First-principles data

## rhombohedral La2RhAg (#160)
DFT-r2SCAN results
reflectance at 450 nm: 45 %
reflectance at 550 nm: 48 %
reflectance at 633 nm: 51 %
reflectance at 650 nm: 51 %

## hexagonal Ru6PdP4 (#187)
DFT-r2SCAN results
reflectance at 450 nm: 49 %
reflectance at 550 nm: 53 %
reflectance at 633 nm: 54 %
reflectance at 650 nm: 53 %